Task: estimate the r²SCAN result for slip by 1/3[-12-10] on the (10-10) plane in hexagonal GaN (P63mc) (interplanar spacing at the slip plane 1.82 Å, 2% biaxial tensile strain in the slip plane) (remark: not checked against measurements).
Answer: unstable stacking fault energy γ_usf with in-plane relaxation also allowed 2606 mJ/m² and u_max/u_slip on the γ-line, relaxed both normal to the plane and sideways 0.5

Q: What does LDA on r2SCAN geometries give for slip by 1/2[1-11] on (110) in Sn (I41/amd) (remark: not checked against measurements)?
A: The unstable stacking energy, atoms relaxed only perpendicular to the fault plane is 597 mJ/m².

Q: What does r²SCAN give for slip by 1/2[1-10] on the (111) plane in cubic Cu3Au (Pm-3m) (interplanar spacing at the slip plane 2.12 Å, 2% biaxial tensile strain in the slip plane) (remark: not checked against measurements)?
A: The unstable stacking energy, atoms relaxed only perpendicular to the fault plane is 576 mJ/m², the normalised shear displacement at the peak of the γ-line, out-of-plane relaxation only is 0.53, the peak restoring shear stress from the GSFE curve, normal-only relaxation is 6.61 GPa and the γ-surface energy at the full slip vector, atoms relaxed only perpendicular to the slip plane is 152 mJ/m².

Q: What does r²SCAN give for slip along [10-1] on the (101) plane of tetragonal SnO2 (P42/mnm) (interplanar spacing 1.03 Å at the slip plane) (remark: not checked against measurements)?
A: The unstable stacking fault energy γ_usf with in-plane relaxation also allowed is 3163 mJ/m² and the u_max/u_slip on the γ-line, relaxed both normal to the plane and sideways is 0.31.

Task: estimate the HSE06 on r2SCAN geometries result for slip by 1/6[11-2] on the (111) plane in cubic BP (F-43m) (twinning-type slip in the glide set, adjacent to an intrinsic stacking fault) (remark: not checked against measurements).
Answer: unstable stacking fault energy γ_usf relative to the perfect crystal, relaxed only along the fault normal 3095 mJ/m² and generalized stacking fault energy (GSFE) at the end of the slip path, referenced to the perfect crystal, relaxed only normal to the fault plane 45.4 mJ/m²

Task: estimate the PBEsol on r2SCAN geometries result for slip by 1/2[110] on the (001) plane in cubic BeSe (F-43m) (interplanar spacing 1.29 Å at the slip plane) (remark: not checked against measurements).
Answer: unstable stacking energy, atoms relaxed only perpendicular to the fault plane 2623 mJ/m²

Q: What does LDA on r2SCAN geometries give for slip by 1/2[1-10] on the (110) plane in cubic InSb (F-43m) (remark: not checked against measurements)?
A: The unstable stacking energy, atoms relaxed only perpendicular to the fault plane is 735 mJ/m².

Q: What does PBEsol on r2SCAN geometries give for slip by 1/2[1-10] on the (111) plane in cubic GaSb (F-43m) (glide-set slip) (remark: not checked against measurements)?
A: The unstable stacking energy, atoms relaxed only perpendicular to the fault plane is 2534 mJ/m².

Q: What does HSE06 on r2SCAN geometries give for slip by 1/6[11-2] on (111) in BAs (F-43m) (in the glide set, with 2×10²⁰ free electrons per cm³) (remark: not checked against measurements)?
A: The unstable stacking energy, atoms relaxed only perpendicular to the fault plane is 2605 mJ/m² and the γ-surface energy at the full slip vector, atoms relaxed only perpendicular to the slip plane is 58.7 mJ/m².

Task: estimate the r²SCAN result for slip by 1/6[11-2] on the (111) plane in cubic InAs (F-43m) (glide set, 3% tensile strain normal to the slip plane, including the work done against the constant normal stress) (remark: not checked against measurements).
Answer: unstable stacking energy, atoms relaxed only perpendicular to the fault plane 954 mJ/m², normalised shear displacement at the peak of the γ-line, out-of-plane relaxation only 0.5, peak restoring shear stress from the GSFE curve, normal-only relaxation 12.43 GPa and γ-surface energy at the full slip vector, atoms relaxed only perpendicular to the slip plane 29.1 mJ/m²

Q: What does PBEsol on r2SCAN geometries give for slip by 1/3[2-1-10] on the (0001) plane in hexagonal Zn (P63/mmc) (remark: not checked against measurements)?
A: The unstable stacking energy, atoms relaxed only perpendicular to the fault plane is 316 mJ/m².

Q: What does LDA on r2SCAN geometries give for slip by 1/6[11-2] on the (111) plane in cubic ZnTe (F-43m) (glide set, hole-doped to 2×10²⁰ h⁺/cm³) (remark: not checked against measurements)?
A: The unstable stacking energy, atoms relaxed only perpendicular to the fault plane is 680 mJ/m² and the γ-surface energy at the full slip vector, atoms relaxed only perpendicular to the slip plane is 23.2 mJ/m².